Computed values

3C-SiC (F-43m) with S on 3.12% of the C sites (1.5×10²¹ cm⁻³), periodic array of neutral dopants, at the undoped r2SCAN lattice, no spin-orbit coupling / LAK on r2SCAN geometries (remark: not checked against measurements; the Fermi level is uncertain) / εF − εc: 0.740 eV
α-cristobalite SiO2(101) with 4.9 single silanols per nm², B atom (bonded to 3 I, and to O of the surface) of intact adsorbed BI3, coverage 0.61 per nm² / r2SCAN ΔSCF on r2SCAN+rVV10 geometries (remark: its lab check passed, but had no case like this) / binding energy Eb of the boron 1s level with respect to the vacuum level of the surface without adsorbates (calibrated to one measured line): 198.08 eV
bare Nb(110), ordered monolayer of the thiol C6H6S (R-SH → RS* + ½ H2, R = phenyl), 3.72 molecules per nm², 2 per cell / rev-vdW-DF2 (remark: not checked against measurements) / Φ_bare: 4.69 eV
cubic Y2O3 [Ia-3], vacancy of O next to a vacancy of Y, charge 0, spin 1/2, on the Y site with 6 O at a mean 2.28 Å, about C1 symmetry, nucleus: Y with 6 O at 2.12 to 2.39 Å, 2.39 Å from the atom with the most spin / DD-PBE0 on HSE06 geometries (remark: this charge is never the stable one) / Voronoi spin population of the atom: -0.006 electrons
glassy La₂Si₂O₇, one Kr atom, most favorable site in one cell, center to nearest glass atom 1.35 Å before insertion, shortest contact after insertion 3.02 Å for Kr–O / rev-vdW-DF2 on r2SCAN+rVV10 geometries (remark: not checked against measurements; a learned potential made the glass; bonds of the glass change; counted from a lower form of the glass) / binding energy of the dissolved species in the host (free gas as zero, negative if bound): 0.44 eV
O vacancy with 2 H atoms added near the interface between Al₂O₃ and In₀.₅Ga₀.₅As(110), in a-Al₂O₃, 0.3 Å from In₀.₅Ga₀.₅As/Al₂O₃ interface 1 at the top In₀.₅Ga₀.₅As(110) surface / r²SCAN (remark: one site in one model; includes a wider rearrangement of the stack; not checked against measurements) / binding energy of 2 H relative to free atoms (positive = bound), in charge state 0 before and after: 3.16 eV / Eb relative to 2 isolated H atoms (Eb > 0 if bound), EF at the valence band maximum of In₀.₅Ga₀.₅As: 4.64 eV / energy released on binding 2 free H atoms, EF at mid-gap of In₀.₅Ga₀.₅As: 4.45 eV / energy released on binding 2 free H atoms, EF = E_CBM of In₀.₅Ga₀.₅As: 4.26 eV
amorphous InGaZnO_x (In/Ga/Zn molar ratio 4/1/1), In atom (bonded to 6 O at 2.09 to 2.26 Å), melt-quench model no. 7, without defects / r2SCAN with semicore states (remark: such values missed their lab check, which had only other elements; a learned potential made the glass) / QCC C_Q for In-115: 140 MHz
CH₂C(O)CCHC/Ir(100) adsorption system / optB88-vdW//rev-vdW-DF2 (remark: the same calculation in rev-vdW-DF2 missed its lab check) / formation energy E_f with respect to gaseous CH₄, H₂O and H₂: 4.84 eV
Al substituting for Ta at the (10-12) twin boundary in WC-type TaN, substituting for Ta 2.3 Å from the boundary plane, one solute atom per 0.69 nm² / r²SCAN (remark: not checked against measurements) / ΔE_seg from a substitutional site in bulk TaN (negative = attractive): 0.02 eV
beta-Ga₂O₃ (C2/m) containing 3.2×10²¹ vanadium atoms per cubic centimeter in place of 8.33% of its gallium atoms, neutral dopant in a periodic supercell, site coordinated by 6 O, undoped r2SCAN lattice parameters, without SOC / LAK on r2SCAN geometries (remark: not checked against measurements) / total moment μ_tot per dopant: 2 Bohr magnetons / magnetic moment of the vanadium atom: 1.85 Bohr magnetons / magnetic moment on the ligands of V: -0.02 Bohr magnetons
fifth transition state in the aqueous cleavage of the Si-O bond of Si(OSiH3)F2-OSiH3 (a cluster model of SiO2) by F⁻, 6 further explicit waters, etchant at 1 mol/L, associative path; at this point: Si-O breaks / ωB97M-V/SMD//B3LYP-D4 / Wiberg bond order (WBO) of the silicon–oxygen bond to the leaving group: 0.15 / IAO charge on the central Si atom: 1.95 e / leaving O atom charge (IAO): -0.88 e
hydroxylated monoclinic HfO2(-111), with 2.3 terminal OH, 2.3 bridging OH and 2.3 H2O per nm², surface Hf atom (bonded to 6 O, and to Cl of the adsorbate; 1.9 Å below the adsorbate-free surface's top heavy atom; one of 2 alike) beside reacted SiCl4 (split into Cl3Si (on Hf and O) and Cl (with no bond to the surface)), coverage 0.76 per nm² / HSE06 ΔSCF on r2SCAN+rVV10 geometries (remark: its lab check passed, but had no case like this; its calibration, in a metal, may not carry over; other products may be lower; less sure for a transition metal in a compound) / binding energy Eb of the hafnium 4f7/2 level with respect to the vacuum level of the surface without adsorbates (calibrated to one measured line): 21.11 eV
SiO₂ film on Si₃N₄, N atom (bonded to 3 Si at 1.67 to 1.79 Å; 3.3 Å from the defect's centre; 4.1 Å into the amorphous Si3N4 from the interface) at a Si dangling bond (backed by three N) with B in place of the Si (charge 0; 6.6 Å into the amorphous Si3N4 from the interface) in a stack / HSE06 ΔSCF (remark: atoms' shifts narrowly missed their lab check; one small model of the interface) / N 1s CLS vs. mean BE inside defect-free a-Si₃N₄: -0.15 eV
bare Cu₂O(111) surface, Cl atom (in Cl2HSi; bonded to Si) of reacted SiHCl3 (split into Cl2HSi (on Cu and O) and Cl (on Cu)), surface coverage 0.81 nm⁻² / r2SCAN+rVV10 (remark: another termination may be more stable; the surface is metastable, as it has a lower form; includes a rearrangement of the slab; other products may be lower) / chlorine–silicon bond length: 2.02 Å / vertical position with respect to the top non-H surface atom prior to adsorption: 2.9 Å
Ga-Zn-O in the amorphous phase (Ga:Zn at. ratio 2:1), O atom (bonded to 2 Ga and 1 Zn; 3.62 Å from the defect) at interstitial H (charge +1; as a hydroxyl; nearest metals Ga at 2.3 Å, Zn at 2.5 Å, Zn at 2.5 Å, Ga at 2.9 Å and Ga at 3.1 Å) / HSE06 on r2SCAN geometries (remark: such values missed their lab check; a learned potential made the glass) / ¹⁷O quadrupole coupling C_Q (eQV_zz/h): 4.85 MHz
amorphous InGaZnO_x (In/Ga/Zn molar ratio 3/1/1), O atom (bonded to 2 In and 2 Zn; 3.87 Å from the defect) at interstitial H (charge +1; as a hydroxyl; nearest metals In at 2.5 Å, Ga at 2.6 Å, In at 2.7 Å, In at 2.7 Å and In at 2.7 Å) / r²SCAN (remark: such values missed their lab check; a learned potential made the glass) / ¹⁷O quadrupole coupling C_Q (eQV_zz/h): 2.49 MHz / EFG asymmetry parameter η: 0.27
amorphous In-Ga-Zn oxide (In:Ga:Zn = 1:3:2), O atom (neighbours Ga at 1.83 Å (which has 4 O), Ga at 1.88 Å (4 O), Zn at 2.02 Å (4 O)), defect-free, quenched sample 5, 1 eV broadening, energy scale calibrated to ZnO's measured peak / r2SCAN with half a core hole (remark: not checked against measurements; a learned potential made the glass) / O K-edge absorption cross section at the 1st of 2 peaks: 1.19 Mb / absolute height of the 2nd of 2 peaks in the oxygen K-edge absorption spectrum: 0.50 Mb
YAG (yttrium aluminum garnet) [Ia3̄d], substitutional niobium on the yttrium site / DD-RSH-CAM / full width at half maximum of the emission band at 300 K for electron capture at charge +2: 0.71 eV
the reaction Si2H6* → 2 SiH3* on Si-terminated Mo3Si(110) precovered with 3.7 PF3 per nm², 1.35 nm² cell / r2SCAN+rVV10//rev-vdW-DF2 (remark: the same calculation in rev-vdW-DF2 missed its lab check on clean surfaces' barriers; the layer rearranges into a higher form than its reference, and a lower one may exist; the saddle is mainly another motion than the bond's breaking; the clean surface's value is doubtful) / ΔΔE_TS (covered − clean, each vs. gas phase): 0.84 eV
zincblende silicon carbide, substitutional bromine on the carbon site, 1E20 defects/cc, defect charge +1, free-carrier scattering off / PBEsol (partly with r2SCAN force constants) + T-matrix and Boltzmann transport (remark: the same calculation in r2SCAN missed its lab check on dopants that give free carriers; the defect's scattering is probably a little low; from a small supercell, whose images affect the defect strongly) / ⟨τph-def⁻¹⟩ at 2 THz (IFC perturbation only): 0.15 ns⁻¹ / ⟨τph-def⁻¹⟩ at 3 THz (IFC perturbation only): 1.1 ns⁻¹ / ⟨τph-def⁻¹⟩ at 4 THz (IFC perturbation only): 6.3 ns⁻¹ / ⟨τph-def⁻¹⟩ at 6 THz (IFC perturbation only): 260 ns⁻¹ / ⟨τph-def⁻¹⟩ at 8 THz (IFC perturbation only): 110 ns⁻¹ / ⟨τph-def⁻¹⟩ at 12 THz (IFC perturbation only): 100 ns⁻¹
rutile TiO2 [P42/mnm], Ga on Ti's site next to interstitial H, charge -1, spin 1/2, about C1 symmetry, nucleus: O with 3 Ti at 1.86 to 2.04 Å, 2.04 Å from the atom with the most spin / r2SCAN on HSE06 geometries / Voronoi spin population of the atom: 0.010 electrons
dissociation of adsorbed CH₃CH(CH₃)OH into adsorbed CH₃CH(CH₃)O and H on CH₂CHCH₂-precovered Ru(0001) (2.9 CH₂CHCH₂ per nm²), supercell area of 1.02 nm² / optB88-vdW//rev-vdW-DF2 (remark: the same calculation in rev-vdW-DF2 missed its lab check on clean surfaces' barriers; any barrier to entering the layer is left out) / transition-state energy referenced to the vapor-phase reactant: -0.28 eV
B diffusion along the coincidence interface of Rh(111) with bcc Ta(110), 6:5 coincidence cell, rotation angle 19.5°, Ta strained by -0.4% and -2.4% / RPBE (remark: the same calculation in r2SCAN missed its lab check; an idealized interface) / activation energy for diffusion along [1̄01] (including any defect formation energy): 1.56 eV / activation energy for diffusion along [12̄1] (including any defect formation energy): 1.63 eV / minimum activation energy over directions, referenced to bulk diffusion: -0.49 eV / difference between grain-boundary and bulk activation energies plus segregation energy (lowest-barrier direction): -0.74 eV
hexagonal La2O3 [P-3m1], Ge on La's site next to Ge on La's site, charge +1, spin 1/2, about C1 symmetry, nucleus: Ge with 3 O at 1.80 to 1.87 Å, part of the defect and with the most spin / DD-PBE0 on HSE06 geometries (remark: this charge is never the stable one) / ⁷³Ge quadrupolar coupling constant: -27.1 MHz / Voronoi spin population of the atom: 0.487 electrons